* SrSn2Ge2(10-11) surface (P-3m1), 10.6 Å film: DFT-PBEsol surface energy γ 0.50 J/m^2
* copper molybdate-III(010) surface (P-1), 9.7 Å film: optB88-vdW (remark: not the ground state; doubtful: it includes the strain energy of another functional's geometry) surface energy γ 0.98 J/m^2
* SrLa5Ag6(010) surface (Cmmm), 8.0 Å film: MACE-MPA-0 (machine-learned potential) surface energy γ 0.72 J/m^2
* Ni3Cu2Ga(11-20) surface (P-3m1), 7.9 Å film: DFT-HSE06 (remark: doubtful: it includes the strain energy of another functional's geometry) surface energy γ 1.71 J/m^2
* TiNbMo(11-20) surface (P3m1), 11.2 Å film: optB88-vdW (remark: doubtful: it includes the strain energy of another functional's geometry) surface energy γ 2.41 J/m^2
* RhPt2(001) surface (I41/amd), 17.4 Å film: DFT (LDA) (remark: doubtful: it includes the strain energy of another functional's geometry) surface energy γ 2.81 J/m^2
* Sr2Pd2Ga(100) surface (Fdd2), 5.1 Å film: SG4 (remark: doubtful: it includes the strain energy of another functional's geometry) surface energy γ 0.96 J/m^2
* Pt3Ag(11-20) surface (R-3m), 5.5 Å film: DFT-PBEsol surface energy γ 2.13 J/m^2
* B11 TiAu(100) surface, 5.0 Å film: DFT-PBEsol surface energy γ 2.11 J/m^2
* Au3Cu2Zn3(10-10) surface (P-62m), 6.0 Å film: r2SCAN+SOC (remark: doubtful: it includes the strain energy of another functional's geometry) surface energy γ 1.10 J/m^2
* Ca3Ir4Sn4(100) surface (I-43m), 8.0 Å film: DFT-HSE06 (remark: doubtful: it includes the strain energy of another functional's geometry) surface energy γ 1.41 J/m^2
* Y2ScTe2 (P4/mbm), (100) surface, 12.0 Å film: DFT-HSE06 (remark: doubtful: it includes the strain energy of another functional's geometry) surface energy γ 0.81 J/m^2
* Hf3NiGe2(100) surface (Pnma), 15.9 Å film: DFT-PBEsol surface energy γ 1.99 J/m^2
* LiLuTe2(11-20) surface (R-3m), 6.3 Å film: DFT-HSE06 surface energy γ 0.71 J/m^2
* Li2SrSnSe4(100) surface (I-42m), 7.0 Å film: PBEsol+D3(BJ) (remark: doubtful: it includes the strain energy of another functional's geometry) surface energy γ 0.65 J/m^2
* TiGeO4(001) surface (P21/c), 9.8 Å film: DFT-r2SCAN surface energy γ 1.31 J/m^2
* Zr3NbC2N2 (R-3m), (11-20) surface, 8.1 Å film: DFT-HSE06 (remark: doubtful: it includes the strain energy of another functional's geometry) surface energy γ 3.12 J/m^2
* SrIrZn2(11-20) surface (R-3m), 10.7 Å film: OFR2 (remark: doubtful: it includes the strain energy of another functional's geometry) surface energy γ 1.17 J/m^2
* TiV5(110) surface (C2/m), 3.6 Å film: HSEsol (remark: doubtful: it includes the strain energy of another functional's geometry) surface energy γ 2.78 J/m^2
* Ir5InGa4(110) surface (P4/mmm), 6.3 Å film: DFT-HSE06 (remark: doubtful: it includes the strain energy of another functional's geometry) surface energy γ 1.71 J/m^2
* BeTlBr3(001) surface (C2/m), 16.3 Å film: GAM (remark: doubtful: it includes the strain energy of another functional's geometry) surface energy γ 0.05 J/m^2
* Y3FeAg(010) surface (P21/m), 7.6 Å film: DFT-PBEsol surface energy γ 1.08 J/m^2
* Sc5ZrRu6(001) surface (Immm), 13.5 Å film: DFT-PBEsol surface energy γ 2.05 J/m^2
* Ta5Pd(101) surface (P4/mmm), 12.4 Å film: r2SCAN+rVV10 surface energy γ 2.99 J/m^2